formula & symmetry & functional & result \\
\hline
Yb5Si3 & P63/mcm & r²SCAN & ρλ along the worst axis 72.1 ×10⁻¹⁶ Ω m²; spin polarisation of the current 51 % \\
PtSn & Pnma & r²SCAN & ρλ along the worst axis 23.9 ×10⁻¹⁶ Ω m² \\
Nb3VMo8 & Immm & r²SCAN & ρλ along the worst axis 9.77 ×10⁻¹⁶ Ω m² \\
SnZrScC & P$\bar{3}$m1, No. 164 & r²SCAN & ρλ along the worst axis 58.3 ×10⁻¹⁶ Ω m² \\
Ba2PtP2 & C2/m & r2SCAN+rVV10 & ρλ along the worst axis 198 ×10⁻¹⁶ Ω m² \\
MgGa6 & P4/nbm & r²SCAN & ρλ along the worst axis 17.4 ×10⁻¹⁶ Ω m² \\
GaCu$_3$Y$_4$ & Pmm2, No. 25 & r²SCAN & ρλ along the worst axis 52.3 ×10⁻¹⁶ Ω m²; spin polarisation of the current 10 % \\
BaCa2Au3 & Cmmm & r²SCAN & ρλ along the worst axis 14.6 ×10⁻¹⁶ Ω m² \\
Ti$_4$ZnN$_2$S & P$\bar{6}$m2, No. 187 & r²SCAN & ρλ along the worst axis 30.4 ×10⁻¹⁶ Ω m² \\
Ga$_2$Hg$_3$I$_2$ & P2/m, No. 10 & r2SCAN+rVV10 & ρλ along the worst axis 152 ×10⁻¹⁶ Ω m² \\
Sc2Rh5AuB2 & P4/mbm & r²SCAN & ρλ along the worst axis 41.3 ×10⁻¹⁶ Ω m² \\
Ga$_3$Cu$_4$PdCa$_2$ & P$\bar{4}$m2, No. 115 & r²SCAN & ρλ along the worst axis 18.1 ×10⁻¹⁶ Ω m² \\